First-principles data

Task: estimate the PBE0@PBE result for the (10-10) facet of wurtzite CdS (7.3 Å thick).
Answer: ionization energy 7.00 eV
In experiments on CdS (P63mc), the ionisation energy is 7.21 eV.

Task: estimate the DFT (PBEsol) result for the (001) facet of B1 OZn (8.5 Å thick).
Answer: ionization energy 5.19 eV
As measured, OZn (P63mc) has an ionisation energy of 7.82 eV (photoemission threshold).

Task: estimate the vdW-DF-cx result for vulcanite (CuTe).
Answer: density of states within about 0.2 eV of the Fermi level 0.364 states/eV per atom and mean Fermi velocity 6.812 10⁵ m/s

Q: What does MS2 give for the (11-20) facet of AlBNP (P3m1) (7.9 Å thick)?
A: The electron affinity is 3.26 eV.

Q: What does GFN1-xTB (tight binding) give for NbS2Se2W (Pm)?
A: The computed band gap is 0.00 eV.

Q: What does DFT (PBEsol) give for the (111) facet of L12 TiZn3 (17.8 Å thick)?
A: The work function is 3.98 eV.

Q: What does DFT (PBE) give for the (100) facet of rutile O2Ti (P4_2/mnm) (9.2 Å thick)?
A: The surface energy is 0.59 J/m².
Experimentally, O2Ti (rutile, P42/mnm) has a mean surface energy of 2.2 J/m² (surface enthalpy).

Q: What does r2SCAN meta-GGA give for the (100) surface of Ga6P3Sb2As (C2) (12.3 Å film)?
A: The surface energy is 0.62 J/m².